{"formula": "CH3CCHC(CH2)O_ads on molybdenum (321)", "xc": "RPBE//rev-vdW-DF2", "remark": "the same calculation in rev-vdW-DF2 missed its lab check", "formation energy relative to CH4(g), H2O(g) and H2(g) [eV]": 4.82}